{"formula": "AlB5N3As3", "sg": "Cm, #8", "xc": "PET-OMAD-S (machine-learned potential)", "average volume per atom [Å3/atom]": 10.4}
{"formula": "NaLiVO2", "sg": "Cm", "case": "+0.75% uniaxial strain along [010]", "xc": "MACE-MPA-0 (machine-learned potential)", "average volume per atom [Å3/atom]": 13.8}
{"formula": "Sn2Ge3Se2Te3", "sg": "Cm, #8", "case": "biaxially strained by +1.5% in the (001) plane", "xc": "GGA-PBEsol", "calculated electronic band gap [eV]": 0.00}
{"formula": "Pt", "sg": "Fm-3m", "case": "-0.5% biaxial strain in the (001) plane", "xc": "GGA-PBEsol", "average DOS within approximately ±0.2 eV of the Fermi level [states/eV per atom]": 1.878, "mean carrier speed at the Fermi energy [10⁵ m/s]": 4.077}